According to HSE06, monoclinic Ni-Ag-Cu compound NiAg3Cu4 (#10) (remark: doubtful: it includes the strain energy of another functional's geometry) has a heat of formation of 0.2 eV per atom.

According to r2SCAN, trigonal YScAu2Ge2 (yttrium scandium gold germanide) (#156) has a heat of formation of -0.9 eV per atom.

At the HSE06 level, cubic RbKZnTe (rubidium potassium zinc telluride) (#216) shows a heat of formation of -0.6 eV per atom.

At the PET-MAD-S 1.6 (machine-learned potential) level, orthorhombic RbGeCl3 (rubidium germanium chloride) (#31) shows a heat of formation of -1.4 eV per atom.

According to r2SCAN, hexagonal Ba-Rh-Au-Zn compound Ba4Rh2AuZn (#187) has a heat of formation of -0.4 eV per atom.

At the r2SCAN level, orthorhombic GdCoGe3 (gadolinium cobalt germanide) (#31) shows a heat of formation of -0.4 eV per atom.

According to HSE06, hexagonal As1 H1 In1 Na1 (#186) has a heat of formation of -0.3 eV per atom.

At the r2SCAN level, Sc3AgZn2 (P-3m1) shows a heat of formation of -0.4 eV per atom.

At the SCAN level, rhombohedral Pb2Hf7O16 (lead hafnium oxide) (#148) (remark: doubtful: it includes the strain energy of another functional's geometry) shows a heat of formation of -3.5 eV per atom.

According to OFR2, monoclinic Cr-Pd-Au compound CrPdAu6 (#12) (remark: doubtful: it includes the strain energy of another functional's geometry) has a heat of formation of 0.0 eV per atom.

According to SevenNet-0 (machine-learned potential), monoclinic Pd-Ni-Au-In compound PdNi2AuIn6 (#6) has a heat of formation of -0.2 eV per atom.

At the AM05 level, Zn2Si2SbPAs2 (C2) (remark: doubtful: it includes the strain energy of another functional's geometry) shows a heat of formation of -0.1 eV per atom.

At the SCAN level, trigonal ordered Sr0.5Ca0.5O (#164) (P-3m1 ordered phase, 38% dissimilar pairs) (remark: doubtful: it includes the strain energy of another functional's geometry) shows a heat of formation of -3.0 eV per atom.

According to LDA, tetragonal ZnAl2HfN4 (zinc aluminum hafnium nitride) (#121) has a heat of formation of -1.4 eV per atom.

According to PBEsol, CdRh2Se4 (C2/m) has a heat of formation of -0.4 eV per atom.

According to HSE06, PdSn6 (P4/mmm) has a heat of formation of 0.0 eV per atom.

According to rev-vdW-DF2, tetragonal Co2CrS4 (cobalt chromium sulfide) (#121) has a heat of formation of -0.6 eV per atom.

According to MS-B86bl, rhombohedral B4 Ga1 P5 (#160) (remark: doubtful: it includes the strain energy of another functional's geometry) has a heat of formation of -0.3 eV per atom.

At the LDA level, ScNbN2 (P-6m2) (remark: doubtful: it includes the strain energy of another functional's geometry) shows a heat of formation of -1.9 eV per atom.

According to TPSS, orthorhombic Po2 Rb2 Sn1 (#72) (remark: doubtful: it includes the strain energy of another functional's geometry) has a heat of formation of -0.6 eV per atom.

According to TM, monoclinic As2S5 (arsenic(V) sulfide) (#12) (remark: doubtful: it includes the strain energy of another functional's geometry) has a heat of formation of 0.0 eV per atom. In experiments on As2S5 (phase not stated), the formation enthalpy is -35 kcal/mol (298 K).

According to SevenNet-0 (machine-learned potential), rhombohedral Y-Co-Ni compound Y3Co7Ni2 (#166) has a heat of formation of -0.2 eV per atom.

At the r2SCAN level, KTlGe2H6 (Pm) shows a heat of formation of 0.0 eV per atom.

At the HSE06+D3(BJ) level, rhombohedral S2 Sc2 Se1 (#160) shows a heat of formation of -2.1 eV per atom.

According to MS-B86bl, TaMo2 (Fd-3m) has a heat of formation of 0.1 eV per atom.

At the LDA level, Hf2RuPdP2 (Ama2) (remark: doubtful: it includes the strain energy of another functional's geometry) shows a heat of formation of -0.8 eV per atom.

At the MACE-MPA-0 (machine-learned potential) level, orthorhombic Fe-Cd compound Fe5Cd (#65) shows a heat of formation of 0.2 eV per atom.

At the SCAN level, monoclinic ordered In0.6Ga0.4As (#5) (remark: doubtful: it includes the strain energy of another functional's geometry) shows a heat of formation of -0.3 eV per atom.

According to PET-OMAD-S (machine-learned potential), monoclinic In2Sc3GaN6 (indium scandium gallium nitride) (#6) has a heat of formation of -1.0 eV per atom.

At the r2SCAN level, tetragonal Rb2NiBr5 (rubidium nickel bromide) (#107) shows a heat of formation of -1.4 eV per atom.

According to r2SCAN, orthorhombic Al5 As5 In1 P1 (#25) has a heat of formation of -0.6 eV per atom.

At the PET-OMAD-S (machine-learned potential) level, rhombohedral Ta2V2C3 (tantalum vanadium carbide) (#160) shows a heat of formation of -0.5 eV per atom.